* Sr2LuBiO6 (C2/m), +1.6% biaxial strain in the (010) plane: PET-OMat-S (machine-learned potential) E_strained − E_unstrained 5.939 meV/atom, average of the two in-plane principal stresses (tension taken as positive) 3.851 GPa
* Tl2NbO3F (I4mm), -1.5% uniaxial strain along [100], other dimensions held: PET-OMat-S (machine-learned potential) E_strained − E_unstrained 1.866 meV/atom, uniaxial stress (tension positive) -2.225 GPa
* Co2 Fe3 Mn1 Pt4 (Pmm2), on the lattice of MnFe3Co2Ni4: GGA-PBEsol (remark: doubtful: the cells may be in different spin or electronic states, so their differences needn't come from the stated change) N(E) within ~0.2 eV of E_F 1.138 states/eV per atom, spin polarisation of the electronic states near the Fermi level 8.51 %, maximum spin magnetic moment on a single atom 1.962 Bohr magnetons
* Al2 Pb1 S4 (I422): DFT-LDA (remark: doubtful: it includes the strain energy of another functional's geometry) E_f -1.0 eV per atom